First-principles data

When Si4GeC3 (P-43m, no. 215) is calculated with MACE-MPA-0 (machine-learned potential), the excess enthalpy over a mechanical mixture of F-43m SiGe and F-43m SiC is 354.6 meV per atom.
We ran LDA on Si2GeC (P-4m2, no. 115) (remark: doubtful: the cell and its end members may not have kept one structure) and found that its excess enthalpy over a mechanical mixture of F-43m SiGe and F-43m SiC is 417.5 meV per atom.